DFT results

orthorhombic perovskite strontium zirconate (space group No. 62), +1.5% strain applied along the [010] axis by HSEsol -> computed band gap 5.26 eV
Zr₂LaNaO₆ (space group No. 123) by MACE-MPA-0 (machine-learned potential) -> elastic constant C44 46.95 GPa, Poisson's ratio (Hill average) 0.317, longitudinal speed of sound in a polycrystal 7.130 km/s, transverse speed of sound in a polycrystal 3.690 km/s, elastic Debye temperature 505.9 K
TaNb2MoCo8 (space group R3m), +1% biaxial strain in the (0001) plane by GGA-PBEsol -> strain normal to the (0001) plane -0.672 %
Zr₂YNaO₆ (space group No. 8), using the NaLaZr₂O₆ cell parameters by PBE0 -> computed band gap 5.57 eV